Calculated properties

[HSE06 hybrid DFT] Na2ZrSe3 (space group C2/m): theoretical minimum direct energy gap = 2.312 eV
[SCAN+rVV10] AgPbSeF (space group P4/nmm), neutral H interstitial, 32-atom cell, from the pure elements (remark: doubtful: it includes the strain energy of another functional's geometry): defect formation enthalpy ΔHf = 1.74 eV
[DFT (PBEsol)] Al7P2As3Sb2 (space group R3m), Si substituting for P (site 2 of 2), substituted fraction x = 1/8 (remark: doubtful: the moment doesn't fit the electron count, so bands are partly filled on this k-mesh): total spin moment per cell = 0.546 μ_B, max. atomic spin moment ms = 0.043 μ_B
[DFT (PBEsol)] Ga2AlPAs2 (space group P3m1), Be substituting for Al (next to 1 As and 3 P), 1 in 8: theoretical largest energy gap near the Fermi level = 1.006 eV, theoretical gap between the highest occupied and lowest unoccupied levels = 0.000 eV
[r2SCAN meta-GGA] Ba2V3O9 (space group P21), P substituting for O (site 9 of 9), substituted fraction x = 1/18: a = 8.567 Å, cell parameter along the b axis = 6.083 Å, unit-cell edge length c = 9.497 Å, average distance from the dopant site to its 2 nearest neighbors = 2.269 Å, relative variation of the volume per atom = 6.902 %
[MACE-MPA-0 (machine-learned potential)] WCo2Pt (space group Cmcm): compression modulus = 288 GPa
[DFT (PBEsol)] PtPd3Ni4 (space group C2/m), Au substituting for Pd (next to 8 Ni and 4 Pd), 1 in 12 (remark: doubtful: it relaxed to a cell whose proportions differ from the given one's by over 8%): DOS within ~0.4 eV of EF = 1.503 states/eV per atom, near-EF spin polarization = -49.89 %, total spin moment per cell = 16.23 μ_B, max. atomic spin moment ms = 0.760 μ_B
[DFT (PBEsol)] Zr4TiZn (space group P4/mmm): lowest Γ-point phonon frequency excluding acoustic modes (imaginary reported as negative) = 58.86 cm⁻¹